First-principles data

metallic silver
functional: PW91
remark: doubtful
electronic DOS in a window of about ±0.4 eV centered on the Fermi energy: 0.273 states/eV per atom